DFT results

When interstitial O near the interface of Al2O3 on Ga-terminated GaAs(001) (8.1 Å into the GaAs from interface 2, the lower cation-terminated (001) face of GaAs against Al2O3, bonded to 1 As + 1 Ga at charge 0, bonded to 4 Ga at charge -2) is calculated with HSE06 hybrid DFT (remark: one site in one model), the total spin magnetic moment (q = 0) is 0.00 μB, the shortest bond length of the O atom, to As, charge state 0 is 1.742 Å and the net atomic charge on the O atom from IAO population analysis, charge state 0 is -0.82 e. We ran BEEF-vdW on rev-vdW-DF2 geometries on an ordered monolayer of the alkyne C10H18 (R-C≡CH → RCC* + ½ H2, R = octyl) on clean platinum (111) surface (1-molecule cell, 5 molecules/nm²) (remark: not checked against measurements) and found that its ΔE_rxn per molecule (vs uncoated surface + gas, negative if favourable) is -1.02 eV and its work function of the bare surface is 5.92 eV. We ran dielectric-dependent range-separated hybrid r2SCAN on Mg substituting for S in free-standing monolayer 2H-WS₂ and found that its preferred charge state when the Fermi level lies at the middle of the band gap is 0.00 e, its most positive thermodynamically stable charge is 1 e and its most negative thermodynamically stable charge is -1 e. We ran r2SCAN meta-GGA on an O atom (bonded to 1 In and 2 Ga; to 2 In and 2 Ga without the defect; 3.07 Å from the defect) at an O vacancy with one H 2.3 Å away (charge -1; as H on metal; the missing O was bonded to 1 In, 2 Ga and 1 Zn; the metals nearest to the vacant site are Ga at 1.6 Å, In at 1.7 Å, Ga at 2.5 Å, Zn at 2.6 Å and In at 3.7 Å) in amorphous phase of In-Ga-Zn-O with 1:2:1 cation stoichiometry (remark: such values missed their lab check; a learned potential made the glass; metals trap two of the electrons, and in HSE06 such forms are almost never as stable as charge +1) and found that its ¹⁷O quadrupolar coupling constant C_Q is 4.20 MHz and its asymmetry η_Q of the quadrupole coupling tensor is 0.53. We ran optB86b-vdW on r2SCAN geometries on Ti diffusing by the vacancy mechanism in ScAl (Pm3̄m) (Al-site substitutional–vacancy pair, vacancy also on the Al site) (remark: the same calculation in r2SCAN missed its lab check; the whole cell distorts, so it may depend on the cell's size; an upper bound) and found that its Q at fixed vacancy concentration is 2.73 eV. We ran HSE06 on r2SCAN geometries on a Zn atom (bonded to 4 O; 3.67 Å from the defect) at an O vacancy (charge 0; the missing O was bonded to 1 In, 1 Ga and 2 Zn; nearest metals Zn at 1.6 Å, Zn at 1.6 Å, In at 2.0 Å, Ga at 2.3 Å and Zn at 3.3 Å) in amorphous phase of In-Ga-Zn-O with 2:1:3 cation stoichiometry (remark: such values missed their lab check; a learned potential made the glass) and found that its zinc-67 quadrupolar coupling C_Q is 20.4 MHz. When an O atom (bonded to 2 In and 1 Zn; 3.50 Å from the defect) at an O vacancy with one H 2.2 Å away (charge -1; as H on metal; the missing O was bonded to 2 In and 1 Zn; the metals nearest to the vacant site are In at 1.6 Å, Zn at 1.7 Å, In at 2.4 Å, Ga at 3.3 Å and In at 3.5 Å) in amorphous phase of In-Ga-Zn-O with 3:1:1 cation stoichiometry is calculated with r2SCAN meta-GGA (remark: such values missed their lab check; a learned potential made the glass; it may ionize in a larger cell; metals trap two of the electrons, and in HSE06 such forms are almost never as stable as charge +1), the ¹⁷O quadrupolar coupling constant C_Q is 4.68 MHz and the asymmetry η_Q of the quadrupole coupling tensor is 0.62. We ran r2SCAN on HSE06 geometries on a substitutional In impurity at the Sn site neighboring a substitutional In impurity at the Sn site in rutile SnO₂ (q = +1, S = 3/2, approximately C1 symmetry) (remark: a lower, rearranged state exists; a state with opposed spins is lower; the ground state is unsure) and found that its total spin-up minus spin-down population of the In atoms is -0.02 electrons, its total spin-up minus spin-down population of the O atoms is 3.08 electrons and its total spin-up minus spin-down population of the Sn atoms is -0.06 electrons.